Calculated properties

Calculations on the (Sb$_\text{Ge}$–Si$_\text{Ge}$) defect complex in rutile GeO$_{2}$ (net charge +1 e) with r2SCAN meta-GGA (remark: such values missed their lab check) yield a Ge 2p XPS binding energy shift from the pristine host (initial-state approximation, one atom 4.2 Å away from the defect center) of 0.24 eV and a Ge 2p XPS binding energy shift from the pristine host (initial-state approximation, one atom 4.4 Å away from the defect center) of 0.38 eV.

With r2SCAN meta-GGA, we obtain for Bi on Ge's site next to interstitial F in diamond-cubic Ge (Fd-3m) (at the measured lattice, charge 0) (remark: such values missed their lab check; one k-point can split like atoms by about 0.3 eV) a Ge 2p XPS binding energy shift from the pristine host (initial-state approximation, one atom 0.4 Å away from the defect center) of 0.11 eV, a Ge 2p ΔBE (initial state, defective minus perfect crystal, 3-atom average at 2.5 Å from the defect center) of -0.12 eV, a Ge 2p ΔBE (initial state, defective minus perfect crystal, 3-atom average at 4.0 Å from the defect center) of -0.10 eV, a Ge 2p ΔBE (initial state, defective minus perfect crystal, 3-atom average at 4.2 Å from the defect center) of 0.12 eV, a Ge 2p ΔBE (initial state, defective minus perfect crystal, 3-atom average at 4.7 Å from the defect center) of -0.10 eV and a Ge 2p XPS binding energy shift from the pristine host (initial-state approximation, one atom 4.8 Å away from the defect center) of 0.04 eV.